Computed values

Ca₂IrCdC (P4/mmm, No. 123), fixed Ca₂IrAgC cell by vdW-DF-cx → density of states within about 0.2 eV of the Fermi energy 0.423 states/eV per atom
K₂NaBi (P6₃/mmc, No. 194), -2% equibiaxial strain in (0001) by MACE-MPA-0 (machine-learned potential) → strain energy Es 3.683 meV per atom, ⟨σ∥⟩ (tension positive) -0.720 GPa
CuPO4 (I-4) by HSE06 → computed minimum direct band gap 2.186 eV
Ti₂Pt₂Ni₂InAl (P-4m2, No. 115) by PBEsol (remark: without LO-TO splitting) → highest optical phonon frequency at Γ 328 1/cm